Simulation summary

1. Ca<sub>4</sub>LaZn<sub>5</sub> (space group P4/mmm, no. 123): r2SCAN meta-GGA interband imaginary permittivity ε″ at 0.5 eV 89, interband imaginary permittivity ε″ at 0.75 eV 43, interband imaginary permittivity ε″ at 1 eV 21, interband imaginary permittivity ε″ at 1.25 eV 15, interband imaginary permittivity ε″ at 1.5 eV 13, interband imaginary permittivity ε″ at 2 eV 11
2. LaTiRh<sub>2</sub>Al (space group I-4m2, no. 119): r2SCAN meta-GGA interband imaginary permittivity ε″ at 0.5 eV 65, interband imaginary permittivity ε″ at 0.75 eV 51, interband imaginary permittivity ε″ at 1 eV 30, interband imaginary permittivity ε″ at 1.25 eV 24, interband imaginary permittivity ε″ at 1.5 eV 19, interband imaginary permittivity ε″ at 2 eV 19
3. UScTc2 (space group P4/mmm): r2SCAN meta-GGA interband imaginary permittivity ε″ at 0.5 eV 41, interband imaginary permittivity ε″ at 0.75 eV 36, interband imaginary permittivity ε″ at 1 eV 30, interband imaginary permittivity ε″ at 1.25 eV 33, interband imaginary permittivity ε″ at 1.5 eV 29, interband imaginary permittivity ε″ at 2 eV 43
4. ZrNiPdAl (space group P-3m1): r2SCAN meta-GGA interband imaginary permittivity ε″ at 0.5 eV 44, interband imaginary permittivity ε″ at 0.75 eV 34, interband imaginary permittivity ε″ at 1 eV 28, interband imaginary permittivity ε″ at 1.25 eV 18, interband imaginary permittivity ε″ at 1.5 eV 16, interband imaginary permittivity ε″ at 2 eV 12
5. Sc<sub>3</sub>ZnO (space group P6<sub>3</sub>/m, no. 176): r2SCAN meta-GGA interband imaginary permittivity ε″ at 3 eV 9.0, interband imaginary permittivity ε″ at 5 eV 6.3
6. LaNi<sub>2</sub>Au<sub>3</sub> (space group Imm2, no. 44): r2SCAN meta-GGA interband imaginary permittivity ε″ at 3 eV 13, interband imaginary permittivity ε″ at 5 eV 7.6
7. Ni<sub>2</sub>CuZn (space group P4/mmm, no. 123): r2SCAN meta-GGA interband imaginary permittivity ε″ at 0.5 eV 48, interband imaginary permittivity ε″ at 0.75 eV 55, interband imaginary permittivity ε″ at 1 eV 46, interband imaginary permittivity ε″ at 1.25 eV 35, interband imaginary permittivity ε″ at 1.5 eV 26, interband imaginary permittivity ε″ at 2 eV 18
8. BaPdCuGa<sub>2</sub> (space group P4/nmm, no. 129): r2SCAN meta-GGA interband imaginary permittivity ε″ at 0.5 eV 48, interband imaginary permittivity ε″ at 0.75 eV 45, interband imaginary permittivity ε″ at 1 eV 40, interband imaginary permittivity ε″ at 1.25 eV 33, interband imaginary permittivity ε″ at 1.5 eV 29, interband imaginary permittivity ε″ at 2 eV 11
9. CoPt<sub>3</sub> (space group Pmmm, no. 47): r2SCAN meta-GGA interband imaginary permittivity ε″ at 0.5 eV 95, interband imaginary permittivity ε″ at 0.75 eV 80, interband imaginary permittivity ε″ at 1 eV 64, interband imaginary permittivity ε″ at 1.25 eV 49, interband imaginary permittivity ε″ at 1.5 eV 39, interband imaginary permittivity ε″ at 2 eV 27
10. Ca2YAg9 (space group R-3m): r2SCAN meta-GGA interband imaginary permittivity ε″ at 0.5 eV 115, interband imaginary permittivity ε″ at 0.75 eV 58, interband imaginary permittivity ε″ at 1 eV 28, interband imaginary permittivity ε″ at 1.25 eV 16, interband imaginary permittivity ε″ at 1.5 eV 11, interband imaginary permittivity ε″ at 2 eV 5.6
11. Y<sub>6</sub>SbP<sub>3</sub>S<sub>2</sub> (space group C2/m, no. 12): r2SCAN meta-GGA interband imaginary permittivity ε″ at 0.5 eV 6.2, interband imaginary permittivity ε″ at 0.75 eV 1.9, interband imaginary permittivity ε″ at 1 eV 1.7, interband imaginary permittivity ε″ at 1.25 eV 2.1, interband imaginary permittivity ε″ at 1.5 eV 2.3, interband imaginary permittivity ε″ at 2 eV 4.2
12. Ca<sub>3</sub>Ag<sub>4</sub>Al<sub>4</sub> (space group I-43m, no. 217): r2SCAN meta-GGA interband imaginary permittivity ε″ at 3 eV 7.9, interband imaginary permittivity ε″ at 5 eV 3.9